| Crystal | Case | Theory | Remark | Energy required to fully detach neutral F without re-optimisation of any atomic positions [eV] |
|---|---|---|---|---|
| F-covered Si(111) with one F adsorbed on each first-layer Si atom | recoil ejection of F from the surface, momentum imparted along the outward normal to the topmost atom, F, held to the surface by 1 F-Si bond, 1.15 nm² surface cell at 0 K | r2SCAN+rVV10 on r2SCAN geometries | the same calculation in r2SCAN missed its lab check on differences between elements' cohesive energies | 5.77 |